[AMSET without the carriers' screening of phonons (r2SCAN's bands fitted to HSE06's, with spin-orbit coupling)] AgBa₂AsTe (space group No. 194), temperature: 300, bands: hse06, carriers: holes, doping: 19: AMSET-predicted Seebeck coefficient α at nh = 10¹⁹ cm⁻³ and T = 300 K = 138 μV K⁻¹, maximum p-type power factor at room temperature from AMSET = 1.9 μW/(cm K²), p-type PF_max (AMSET, best axis, 300 K) = 2.6 μW/(cm K²), AMSET peak σS² along the most favorable axis divided by σS² along the least favorable axis at equal p-type doping and 300 K = 5.9, maximum p-type thermoelectric figure of merit at room temperature (assumed κL) = 0.05